{"formula": "RbNa2BO3", "sg": "Pmmn", "xc": "r2SCAN", "zz component of the Rb electric-field-gradient tensor in its principal axis system [×10²¹ V/m²]": -8.90, "η of the EFG at Rb": 0.02, "size of the Rb NMR quadrupolar coupling CQ [MHz]": 28.7, "highest Rb NQR frequency [MHz]": 14.4, "zz component of the Na electric-field-gradient tensor in its principal axis system [×10²¹ V/m²]": 0.83, "η of the EFG at Na": 0.61}
{"formula": "Np2PuS6", "sg": "Immm", "xc": "r2SCAN shifted to the HSE06 gap", "theoretical onset–gap separation (E_onset − E_gap) [eV]": 0.31, "direct absorption onset at α = 10 μm⁻¹ [eV]": 1.86, "α_dir(589 nm) [per μm]": 13, "ideal solar cell efficiency η (thickness L = 0.5 μm, direct absorption) [%]": 23.2}
{"formula": "CaVNiAs2", "sg": "I-4m2", "xc": "r2SCAN", "enthalpy of formation [eV atom⁻¹]": -0.79}
{"formula": "AgGa(SO4)2", "sg": "C2/m", "xc": "r2SCAN", "3p-projected electron count per S site in the occupied bands": 1.2, "centre of gravity of the occupied S 3p states with respect to the top of the valence band [eV]": -7.36, "2p-projected electron count per O site in the occupied bands": 4.8, "centre of gravity of the occupied O 2p states with respect to the top of the valence band [eV]": -4.13}
{"formula": "K3InO3", "sg": "P-1", "xc": "r2SCAN", "electron effective mass at 21° from the b axis [m_e]": 0.44, "electron m* at 12° relative to [101] [m_e]": 0.47, "electron m* at 15° relative to [11−1] [m_e]": 0.54}
{"formula": "MgRhAl4", "sg": "Pmma", "xc": "r2SCAN", "volume-normalized absorption cross section of a small nanosphere in water (400–700 nm) [μm²/μm³]": 9.7, "volume-normalized absorption cross section of a small nanosphere in water (700–1350 nm) [μm²/μm³]": 4.3}
{"formula": "Sr4MgGa", "sg": "C2/c", "xc": "r2SCAN", "zz component of the Mg electric-field-gradient tensor in its principal axis system [×10²¹ V/m²]": -0.67, "η of the EFG at Mg": 0.23, "size of the Mg NMR quadrupolar coupling CQ [MHz]": 3.22, "highest Mg NQR frequency [MHz]": 0.957, "zz component of the Ga electric-field-gradient tensor in its principal axis system [×10²¹ V/m²]": 9.24, "η of the EFG at Ga": 0.33}
{"formula": "DyCu2Ge2", "sg": "I4/mmm", "xc": "r2SCAN", "ε2 at 3 eV excluding the intraband (Drude) term": 13, "ε2 at 5 eV excluding the intraband (Drude) term": 10}